Calculated properties

| Formula | Symmetry | System | Functional | Result | experiment |
|---|---|---|---|---|---|
| Sr2CoFeO6 | No. 139 | - | r2SCAN+U | calculated density 5.62 g/cm^3; decomposition energy (negative if stable) 32 meV/atom; Fermi-level density of states 0.12 per eV per atom | - |
| Na2BeCl4 | No. 63 | - | PBE | calculated density 1.93 g/cm^3; decomposition energy (negative if stable) 30 meV/atom; cohesive energy 3.34 eV/atom | - |
| cubic quadruple perovskite BiMn7O12 | - | - | r²SCAN | calculated density 6.33 g/cm^3; cohesive energy 4.91 eV/atom; Fermi-level density of states 0.16 per eV per atom | - |
| LuYO2I2 | No. 99 | - | rev-vdW-DF2 | calculated density 6.58 g/cm^3 | - |
| NiCuAl2 | Fm-3m | - | r²SCAN | calculated density 5.97 g/cm^3; decomposition energy (negative if stable) 22 meV/atom; cohesive energy 4.40 eV/atom; Fermi-level density of states 0.22 per eV per atom | - |
| RbSrTaO4 | No. 129 | - | r²SCAN | calculated density 6.39 g/cm^3; decomposition energy (negative if stable) 3 meV/atom; cohesive energy 6.11 eV/atom | - |
| Ni7O8 | No. 123 | - | PBE+U | calculated density 5.98 g/cm^3; Fermi-level density of states 0.49 per eV per atom | - |
| Ca2Pt3O8 | No. 166 | - | PBE | calculated density 7.06 g/cm^3; decomposition energy (negative if stable) 193 meV/atom; cohesive energy 4.68 eV/atom | - |
| ScAl2 | I41/amd | - | r²SCAN | calculated density 3.03 g/cm^3; decomposition energy (negative if stable) 82 meV/atom; cohesive energy 4.19 eV/atom; Fermi-level density of states 0.66 per eV per atom | ScAl2 (Fd-3m): density = 3.017 g/cm³ (X-ray density) |
| IrSbSe | No. 29 | - | r²SCAN | calculated density 10.80 g/cm^3; decomposition energy (negative if stable) -122 meV/atom; cohesive energy 4.61 eV/atom | IrSbSe (pyrite type, P213): density = 11.04 g/cm³ (298 K, ordered, X-ray density) |
| CuAl2-type Cr2B | - | - | r²SCAN | calculated density 6.88 g/cm^3; decomposition energy (negative if stable) 65 meV/atom; cohesive energy 4.61 eV/atom; Fermi-level density of states 0.71 per eV per atom | density = 6.53 g/cm³ (CuAl2 type, theoretical (X-ray) density) |
| Na2ZrSiO5 | P4/nmm | - | r²SCAN | calculated density 3.59 g/cm^3; cohesive energy 5.90 eV/atom | Na2ZrSiO5 (phase not stated): density = 3.605 g/cm³ (single crystal, temperature printed as 240°) |
| CsGeF3 | No. 160 | - | r²SCAN | calculated density 4.09 g/cm^3; cohesive energy 4.06 eV/atom | - |
| TlBiF4 | No. 141 | - | r²SCAN | calculated density 7.77 g/cm^3; decomposition energy (negative if stable) 69 meV/atom; cohesive energy 3.64 eV/atom | - |
| Ca2YRuO6 | No. 1 | - | r²SCAN | calculated density 4.80 g/cm^3; decomposition energy (negative if stable) 13 meV/atom; cohesive energy 5.89 eV/atom | - |
| Ra2BaUO6 | No. 1 | - | r²SCAN | calculated density 7.26 g/cm^3; cohesive energy 5.93 eV/atom | - |
| PuVH9 | No. 187 | - | r²SCAN | calculated density 6.77 g/cm^3; cohesive energy 2.73 eV/atom; Fermi-level density of states 0.025 per eV per atom | - |
| Na2Tl4(CO3)3 | No. 8 | - | r²SCAN | calculated density 5.79 g/cm^3; decomposition energy (negative if stable) 36 meV/atom; cohesive energy 4.68 eV/atom | - |
| NaB2AsO6 | P1 | - | r²SCAN | calculated density 3.24 g/cm^3; decomposition energy (negative if stable) 29 meV/atom; cohesive energy 5.42 eV/atom | - |
| CaMgZnN2 | No. 156 | - | BEEF-vdW | calculated density 3.99 g/cm^3 | - |
| SmMoO3 | Pnma | - | r²SCAN | calculated density 7.76 g/cm^3; decomposition energy (negative if stable) 107 meV/atom | - |
| Re3N3F14 | P1 | - | r²SCAN | calculated density 4.98 g/cm^3; cohesive energy 4.38 eV/atom | - |
| CeNi2Al3 | No. 191 | - | PBE | calculated density 5.73 g/cm^3; decomposition energy (negative if stable) -14 meV/atom; cohesive energy 4.63 eV/atom; Fermi-level density of states 0.88 per eV per atom | - |
| Cs2AgWBr6 | Fm-3m | - | r2SCAN+rVV10 | calculated density 5.45 g/cm^3; decomposition energy (negative if stable) 59 meV/atom; cohesive energy 3.33 eV/atom | - |
| CuSeO4·H2O | P-1 | - | r2SCAN+rVV10 | calculated density 4.03 g/cm^3; decomposition energy (negative if stable) -14 meV/atom; cohesive energy 3.73 eV/atom | - |
| BiInO3 | Pna21 | - | r²SCAN | calculated density 8.72 g/cm^3; decomposition energy (negative if stable) 29 meV/atom; cohesive energy 4.18 eV/atom | - |
| Mg2TiO3(TeO3) | No. 147 | - | r2SCAN+rVV10 | calculated density 4.28 g/cm^3; decomposition energy (negative if stable) 29 meV/atom; cohesive energy 5.41 eV/atom | - |
| Hf2Re3Os | No. 40 | - | r²SCAN | calculated density 18.05 g/cm^3; decomposition energy (negative if stable) 62 meV/atom; cohesive energy 7.68 eV/atom; Fermi-level density of states 0.75 per eV per atom | - |
| L12 TiZn3 | No. 221 | no spin | r²SCAN | calculated density 6.95 g/cm^3; cohesive energy 2.49 eV/atom; Fermi-level density of states 0.74 per eV per atom | - |
| Zr3Nb2GaAl3 | No. 164 | - | r²SCAN | calculated density 6.09 g/cm^3; decomposition energy (negative if stable) 125 meV/atom; cohesive energy 5.23 eV/atom; Fermi-level density of states 0.76 per eV per atom | - |
| In2ZrBr6 | No. 128 | - | r2SCAN+rVV10 | calculated density 4.70 g/cm^3; decomposition energy (negative if stable) 5 meV/atom; cohesive energy 3.48 eV/atom | - |
| LiTi2V2O6 | No. 12 | - | r²SCAN | calculated density 4.65 g/cm^3; decomposition energy (negative if stable) 14 meV/atom; cohesive energy 6.20 eV/atom | - |